* FeRuGa (Cm): MACE-MPA-0 (machine-learned potential) (remark: not the ground state) bulk modulus K 173 GPa
* hcp Ni (P63/mmc): r²SCAN+rVV10 bulk modulus K 212 GPa; vs experiment: Ni (Fm-3m): bulk modulus 177 GPa (polycrystal, 293 K, soft)
* Zn2Ge3 (C2/m): r²SCAN bulk modulus K 73 GPa
* Fe5Ga (P4/mmm): GGA-PBEsol bulk modulus K 150 GPa